{"formula": "SiO2 on Si(001)", "case": "Si dangling bond (backed by three Si, a model of the Pb1 centre) with added O near the interface, 0.7 Å into the Si from interface 2", "xc": "TASK", "remark": "one site in one model; one charge is only metastable; a lower structure may be missing; the passivant also bonds to other atoms; the defect moves or rebonds away from this site; a nearby site is lower; the same calculation in HSE06 missed its lab check", "+1/0 trap level above the silicon valence band edge [eV]": -0.06}
{"formula": "O vacancy near the interface of La-doped HfO2/SiO2 on Si(001)", "case": "0.2 Å into the amorphous HfO2 from interface 2, the first interface of SiO2 with HfO2", "xc": "HSE", "remark": "one site in one model; a metastable level; this method missed its lab check", "+1/0 trap level above the silicon valence band edge [eV]": 0.71}